{"formula": "Y5Te", "sg": "P4/mmm", "case": "(110) surface, 8.0 Å film", "xc": "r2SCAN+D3(BJ)", "density of states within about 0.2 eV of the Fermi level [states/eV per atom]": 1.359}
{"formula": "MgTi4N5", "sg": "Immm, no. 71", "case": "(001) surface, thickness t = 14.9 Å", "xc": "r2SCAN+rVV10", "density of states within about 0.2 eV of the Fermi level [states/eV per atom]": 0.390}
{"formula": "HfZrAg", "sg": "P4/nmm, no. 129", "case": "(100) surface, thickness t = 7.7 Å", "xc": "HSE06", "density of states within about 0.2 eV of the Fermi level [states/eV per atom]": 0.532}
{"formula": "In2AsSb", "sg": "P4/nmm", "case": "(100) surface, 5.7 Å film", "xc": "HISS", "remark": "doubtful", "density of states within about 0.2 eV of the Fermi level [states/eV per atom]": 0.333}